Formula  Method  Remark  Result
a single Ag adatom at a B step (with a triangular microfacet) of Ir(111)  transition-state theory on r2SCAN+rVV10  this method missed its lab check on barriers; the program warned about an electronic state  terrace site-to-site jump frequency per path at 25 °C 1.8e+10 s⁻¹; terrace site-to-site jump frequency per path at 100 °C 4.2e+10 s⁻¹
single aluminum adatom at an A-type step, with its square microfacet, on Pd(111)  transition-state theory on RPBE with PBEsol's prefactor  the same calculation in r2SCAN+rVV10 missed its lab check on barriers; the adatom is metastable, as it's lower once it enters or rearranges the surface; the slab's magnetism may be an artefact; only a scale, as the barrier is under 3 kT  terrace site-to-site jump frequency per path at 400 °C 3.3e+11 s⁻¹